First-principles data

1. Sr2RuRhO6 (space group R-3), neutral H interstitial, 30-atom cell: DFT (r2SCAN) calculated occupied-unoccupied gap 0.062 eV
2. tetragonal PdFeCl$_{4}$ (space group I$\bar{4}$, #82), Cr incorporated on the Fe sublattice, 1 in 4: DFT-PBEsol (remark: doubtful: the moment doesn't fit the electron count, so bands are partly filled on this k-mesh) net spin magnetisation per cell 14.94 Bohr magnetons, highest spin magnetic moment among all atomic sites 3.394 Bohr magnetons
3. MgMn2O8, W substituting for Mn in a sheet, 1 in 6: hybrid DFT (HSE06) (remark: doubtful) IP 9.1 eV
4. Ag3Pt4 (space group I4/mmm): EAM (force field) mean atomic volume 16 Å³ per atom
5. monoclinic Cu$_{3}$ZnF$_{8}$ (space group Cm, #8), Sb incorporated on the Cu sublattice (site 2 of 3), 1 in 9: LDA+U density of electronic states g(E) within roughly 0.4 eV on either side of the Fermi level 0.151 states/eV per atom, DOS spin polarization near E$_{F}$ -100 %, net spin magnetisation per cell 6.998 Bohr magnetons, highest spin magnetic moment among all atomic sites 0.730 Bohr magnetons
6. orthorhombic InGa$_{4}$PAs$_{4}$ (space group Imm2, #44), (010) surface plane, 8.1 Å film: DFT (r2SCAN) electron affinity χ 3.9 eV
7. tetragonal HfMn$_{4}$As$_{2}$ (space group P4$_{2}$/mnm, #136), (001) surface plane, 9.4 Å film: DFT-PBEsol (remark: doubtful) E$_{vac}$ − E$_{F}$ 4.3 eV
8. ZrCuAl2 (space group C2/m), neutral Zr vacancy (20-fold site), 36-atom cell, from the pure elements: PET-OMAD-S (machine-learned potential) formation energy E$_{f}$ 3.2 eV
9. Zr3Mn3Ge2Si (space group P-62m), (10-10) surface, 11.3 Å film: DFT-PBEsol mean NN distance 2.543 angstrom, film thickness (nucleus to nucleus) 10.02 angstrom, minimum atomic pair distance r$_{min}$ 2.381 angstrom
10. hexagonal Sc$_{3}$Ga (space group P6$_{3}$/mmc, #194), (0001) surface plane, 9.8 Å film: DFT-PBEsol surface formation energy 1.4 J m-2
11. orthorhombic Y$_{2}$CrFe$_{3}$Co$_{2}$C$_{2}$ (space group Fmmm, #69): hybrid DFT (HSE06) (remark: doubtful: the cell isn't fully relaxed) mean atomic volume 14 Å³ per atom
12. MgZn2Se3 (space group I-4m2): hybrid DFT (HSE06) mean atomic volume 24 Å³ per atom
13. rhombohedral ScZn$_{2}$BiO$_{6}$ (space group R3, #146), neutral O-site vacancy (site 2 of 2), 40-atom cell, from the pure elements: DFT-PBEsol formation energy E$_{f}$ 2.3 eV
14. tetragonal Ir$_{5}$Sn$_{7}$ (space group I4mm, #107): BEEF-vdW density of electronic states g(E) within roughly 0.4 eV on either side of the Fermi level 0.390 states/eV per atom
15. Sc2VO5 (space group I-4), Al substituting for V (4-fold site), 1 in 5: DFT-PBEsol density of electronic states g(E) within roughly 0.4 eV on either side of the Fermi level 0.221 states/eV per atom, DOS spin polarization near E$_{F}$ 95.41 %, net spin magnetisation per cell 3 Bohr magnetons, highest spin magnetic moment among all atomic sites 0.598 Bohr magnetons
16. trigonal CsKTeSe (space group P3m1, #156): hybrid DFT (HSE06) calculated energy gap 1.6 eV
17. orthorhombic Au$_{2}$SnBi (space group Pmmn, #59), (100) surface plane, 11.0 Å film: r2SCAN+SOC (remark: doubtful) density of electronic states g(E) within roughly 0.2 eV on either side of the Fermi level 0.413 states/eV per atom
18. rhombohedral Ti$_{7}$Co$_{6}$ (space group R$\bar{3}$m, #166), neutral Ti-site vacancy (6-fold site), 52-atom cell, Co-rich: hybrid DFT (HSE06) (remark: doubtful: it includes the strain energy of another functional's geometry) formation energy E$_{f}$ 2.6 eV
19. monoclinic Ba$_{2}$Bi$_{2}$O$_{2}$Te$_{3}$ (space group C2/m, #12), (010) surface plane, 4.3 Å film: hybrid DFT (HSE06) calculated smallest valence-to-conduction band gap at the same k-point 2.490 eV
20. monoclinic ScHfZr$_{2}$N$_{4}$ (space group P2/m, #10), neutral Hf-on-Sc antisite defect, 32-atom cell, from the pure elements: DFT (r2SCAN) formation energy E$_{f}$ 0.8 eV
21. rhombohedral Sc$_{4}$AuCu$_{2}$Ga (space group R$\bar{3}$m, #166): hybrid DFT (HSE06) density of electronic states g(E) within roughly 0.4 eV on either side of the Fermi level 0.505 states/eV per atom
22. tetragonal RuAl$_{2}$ (space group I4/mmm, #139), (001) surface plane, 16.8 Å film: AM05 E$_{vac}$ − E$_{F}$ 2.8 eV
23. AsP, Sb incorporated on the As sublattice in a sheet, 1 in 16: DFT-PBEsol calculated largest E$_{g}$ near the Fermi energy 1.559 eV, calculated occupied-unoccupied gap 1.559 eV
24. monoclinic SrAl$_{12}$ (space group C2/m, #12), Ge incorporated on the Al sublattice (site 3 of 3), 1 in 24: DFT (r2SCAN) unit cell dimension a 10.78 angstrom, b lattice parameter 9.370 angstrom, unit-cell parameter c 5.377 angstrom, average bond length at the dopant site (10 nearest neighbors) 2.898 angstrom, relative change in mean atomic volume 0.260 %